| formula | method | remark | base-10 logarithm of the doping limit per cm³ |
|---|---|---|---|
| crystal of WS2 with tantalum doping of 10^20.23 per cm³, thermally annealed at 425 °C following 900 °C growth at anion share 0.3 under hydrogen at 10^−3.5 bar | HSE06 defect energies with mass action | hydrogen from H2 or its compound with the anion, whichever gives it the lower chemical potential; in holes, at the solubility limit | 20.61 |
| Si with 30% Ge, doped with 10^18.7 cm⁻³ Zn, grown at 700 °C | r2SCAN | in holes, at the solubility limit | 15.78 |